Computed values

PBEsol run on Mn₃Ge₂ (manganese germanide) (R3̄m, rhombohedral), (101̄1)-oriented surface, 12.6 Å thick layer (remark: doubtful) finished: work function φ = 4.66 eV
r2SCAN+SOC run on Zr₂AuC (zirconium gold carbide) (Cmcm, orthorhombic), (001)-oriented surface, 7.0 Å thick layer finished: work function φ = 3.87 eV
MS-B86bl run on V₃S₂ (vanadium sulfide) (I4/mmm, tetragonal), free-standing 2D crystal, 2-layer stack finished: work function φ = 4.14 eV
HSE06 run on intermetallic Co₄Zn (100) surface (I4/m, tetragonal), 8.3 Å thick layer (remark: doubtful: the cells may be in different spin or electronic states, so their differences needn't come from the stated change) finished: work function φ = 3.75 eV
HSE06 run on CoCu4, (0001) film, about 10 Å thick ({111} on the underlying cubic axes), with Ru for the outermost Cu (remark: doubtful) finished: work function φ = 5.64 eV
HISS run on intermetallic TaNb₂Mo₃ (010) surface (Cmm2, orthorhombic), 11.4 Å thick layer finished: work function φ = 4.75 eV
PBEsol run on intermetallic Mg₄AlSn (101) surface (P4/mmm, tetragonal), 11.6 Å thick layer finished: work function φ = 3.71 eV
HSE06 run on intermetallic CaSc₄Zn₅ (110) surface (P4/mmm, tetragonal), 9.5 Å thick layer finished: work function φ = 3.70 eV
HSE06 run on ScSnO₂ (scandium tin oxide) (R3̄m, rhombohedral), (112̄0)-oriented surface, 9.6 Å thick layer finished: work function φ = 3.43 eV
mBEEF run on La2Pd6Sn (P-3m1), (10-11) surface, 7.7 Å film finished: work function φ = 2.97 eV
HISS+SOC run on HfNb₂Si₂ (hafnium niobium silicide) (P4/mbm, tetragonal), (100)-oriented surface, 13.6 Å thick layer finished: work function φ = 4.07 eV
LDA run on Sc₆In₂N (scandium indium nitride) (Fm3̄m, cubic), (111)-oriented surface, 20.6 Å thick layer finished: work function φ = 4.04 eV
HSEsol+SOC run on intermetallic ScZrRuAg (110) surface (P4mm, tetragonal), 9.0 Å thick layer finished: work function φ = 4.00 eV
PBEsol run on intermetallic Au₄CuGa (010) surface (Cmmm, orthorhombic), 16.3 Å thick layer finished: work function φ = 4.98 eV
r2SCAN run on intermetallic LaTi₂Rh₂ (100) surface (I4/mmm, tetragonal), 6.4 Å thick layer finished: work function φ = 3.63 eV
HSE06 run on Sc₆SeS₅ (010) surface (C2/m, monoclinic), 5.5 Å thick layer finished: work function φ = 2.66 eV
r2SCAN run on intermetallic LaPd₂Ga₂ (100) surface (P4/nmm, tetragonal), 4.4 Å thick layer finished: work function φ = 4.00 eV
PBEsol+D3(BJ) run on Li₂ZnSi (lithium zinc silicide) (F4̄3m, cubic), (110)-oriented surface, 8.5 Å thick layer finished: work function φ = 3.16 eV
OFR2 run on PdZn5, (010) film, about 12 Å thick, with In for the outermost Zn finished: work function φ = 3.71 eV
HSE06 run on intermetallic CaPtAl (100) surface (Pnma, orthorhombic), 3.5 Å thick layer finished: work function φ = 3.57 eV
PBEsol run on TaN (P-62m), (10-10) surface, 7.5 Å film finished: work function φ = 4.37 eV; vs measured: TaN (phase not stated): work function = 4.3 eV (film, approximate, gate metal)
optB88-vdW run on LaFeSi₂ (lanthanum iron silicide) (Cmcm, orthorhombic), (100)-oriented surface, 4.1 Å thick layer finished: work function φ = 3.08 eV
WC run on AuInSb (F-43m), (110) surface, 9.4 Å film finished: work function φ = 4.24 eV
HSE06 run on MnFeB₂ (manganese iron boride) (Amm2, orthorhombic), (010)-oriented surface, 5.8 Å thick layer finished: work function φ = 4.08 eV